harmonic transition-state theory on r2SCAN+rVV10//rev-vdW-DF2 run on surface reaction CCH2CH2CO* + O* ⟶ CCHCH2CO* + OH* on the Ru(0001) slab (remark: the same calculation in rev-vdW-DF2 missed its lab check on barriers) finished: log10 of the forward rate constant in s⁻¹ (200 °C, per site at unit coverages) = -3.6, log10 of the forward rate constant in s⁻¹ (300 °C, per site at unit coverages) = -0.8, log10 of the forward rate constant in s⁻¹ (400 °C, per site at unit coverages) = 1.2, log10 of the backward rate constant in s⁻¹ (300 °C, per site at unit coverages) = 4.8
harmonic transition-state theory on optB88-vdW//rev-vdW-DF2 run on decomposition of surface-bound CH3CH(CH3)OH to surface-bound CH3CH(CH3)O and hydrogen adatom on Mo(110) (remark: the same calculation in rev-vdW-DF2 missed its lab check on barriers) finished: log10 of the forward rate constant in s⁻¹ (200 °C) = 11.5, log10 of the forward rate constant in s⁻¹ (300 °C) = 11.8, log10 of the forward rate constant in s⁻¹ (400 °C) = 12.0, log10 of the backward rate constant in s⁻¹ (300 °C, per site at unit coverages) = -2.9, log10 of the reaction probability per collision from the gas (300 °C) = 0.0